| crystal | system | theory | remark | potential energy relative to the slab at rest and the projectile at infinity [eV] |
|---|---|---|---|---|
| β-Si3N4(0001) with NH2 and NH coverages of 6.0 and 6.0 nm⁻² | one impact of a neutral 50 eV Ar atom, incident along the normal, aimed at a point 0.1 Å from the highest Si atom, on a line that passes 0.52 Å from H 0.9 Å above the top and 0.98 Å from N at the top, slab at 0 K, at the moment of the greatest force on the projectile | PBEsol on r2SCAN geometries | not checked against measurements; one trajectory, not a mean | 22.09 |
| (100)-oriented Si slab with a 2×1 reconstruction and every dimer atom singly terminated by Br | one impact of a neutral 25 eV Cl atom, incidence normal to the surface, impact site 0.1 Å from the uppermost Si atom, passing 0.77 Å from Br sitting 2.1 Å above the top and 0.10 Å from Si sitting at the top, target at 0 K, taken at the strongest force on the projectile | r2SCAN+rVV10 on r2SCAN geometries | not checked against measurements; one trajectory, not a mean | 12.61 |
| restructured form of amorphous SiO2 with F | one impact of a neutral 35 eV Ar atom, normal incidence at 0 K, aimed 0.1 Å off the highest Si, the path missing an F 0.8 Å above the top by 0.89 Å and an Si 0.4 Å below the top by 0.10 Å, when the force on the projectile is largest | RPBE on r2SCAN geometries | not checked against measurements; one trajectory, not a mean; a learned potential made the glass | 9.33 |